crystal & system & theory & remark & substitution energy (O taken from gaseous H2O minus H2, Mo returned to solid Mo) [eV] & segregation energy (from the like site 4.6 Å deep, negative if this site is favored) [eV] \\
\hline
hexagonal MoSi$_{2}$(10-11) surface (Si-terminated) containing one O-on-Mo point defect at a depth of 2.4 Å & structural relaxation displaces oxygen from the site & BEEF-vdW on rescaled rev-vdW-DF2 geometries & the same calculation in rev-vdW-DF2 missed its lab check on pure metals; metastable, as the impurity lies over 1 eV lower away from the site & 2.81 & -0.64 \\